Computed values

1. (001)-oriented monoclinic HfO₂ after surface hydroxylation (7.6 × 10¹⁴ OH/cm² in bridging sites), surface Hf atom (bonded to 6 O, and to O of the adsorbate; 1.2 Å below the adsorbate-free surface's top heavy atom) beside intact adsorbed N2O, adsorbed at a surface density of 0.95 × 10¹⁴ per cm²: PBEsol ΔSCF on r2SCAN+rVV10 geometries (remark: its lab check passed, but had no case like this; less sure for a transition metal in a compound) EB(Hf 4f7/2) − EB(substrate Hf 4f7/2) 0.09 eV